DFT results

At the r2SCAN meta-GGA level, Fe2GaAl [I4/mmm, no. 139] shows a shear modulus of 79 GPa and a Young's modulus of 198 GPa.

According to r2SCAN meta-GGA, Ti4MoN4 [I4/m, no. 87] has a shear modulus of 177 GPa and a Young's modulus of 436 GPa.

At the r2SCAN meta-GGA level, WMoRe4C4 [P-6m2, no. 187] shows a shear modulus of 276 GPa and a Young's modulus of 675 GPa.

At the r2SCAN+rVV10 level, SnTeS4 [P2/m, no. 10] shows a shear modulus of 19 GPa and a Young's modulus of 48 GPa.

According to DFT (PBEsol), Ni8Pt3Zn [P4/mmm, no. 123] has a shear modulus of 95 GPa and a Young's modulus of 249 GPa.

At the r2SCAN meta-GGA level, K2Nb4O11 [P-1, no. 2] shows a shear modulus of 91 GPa and a Young's modulus of 231 GPa.

According to r2SCAN meta-GGA, NaV2O4 [Cmcm, no. 63] has a shear modulus of 82 GPa and a Young's modulus of 210 GPa.

According to r2SCAN+rVV10, GaSnSb [P63/mmc] has a shear modulus of 28 GPa and a Young's modulus of 71 GPa.

At the r2SCAN+U level, MnPoO3 [R-3, no. 148] shows a shear modulus of 32 GPa and a Young's modulus of 82 GPa.

According to r2SCAN meta-GGA, Ba2Mg(NH2)6 [R-3] has a shear modulus of 7 GPa and a Young's modulus of 18 GPa.

According to r2SCAN meta-GGA, Zn2Os2O7 [I4122, no. 98] has a shear modulus of 78 GPa and a Young's modulus of 203 GPa.

According to r2SCAN+rVV10, InSb [R-3m] has a shear modulus of 21 GPa and a Young's modulus of 55 GPa. In the lab, InSb (F-43m) shows a shear modulus of 23 GPa (isotropic average). In the lab, InSb (zincblende, F-43m) shows a Young's modulus of 61.9 GPa (isotropic polycrystal average).